DFT results

crystal  space group  method  mean ε2 over 800–2500 nm (interband only, no Drude term)
Sc3Pt2Ga4  C2/m  DFT-r2SCAN  26